DFT results

## free-standing HfO2 slab (parent phase: tetragonal P42/nmc, orientation: (101), cation layers: 6), indexed on a 3.6 × 3.6 × 5.2 Å cell, 1×2 cell, bare, doped with 1 Si for Hf per 89 Å² cell, dopants in the outermost cation layer
one-shot HSE06 on r²SCAN+rVV10 orbitals and geometries results
remark: not checked against measurements; the doped film is only metastable
solution energy (taking up α-cristobalite and giving off monoclinic HfO2): 0.444 eV per Si

## vacuum-separated ZrO2 (001) slab containing 6 cation planes and constructed from the non-centrosymmetric orthorhombic structure (space group Pca2_1), polar axis c, 1×2 cell, with 2 × (OH⁻ added on the positive face and H⁺ added on the negative face), doped with 1 Si for Zr per 53 Å² cell, dopants in the middle layers
r²SCAN+rVV10 results
remark: not checked against measurements
solution energy (taking up α-cristobalite and giving off monoclinic ZrO2): 1.159 eV per Si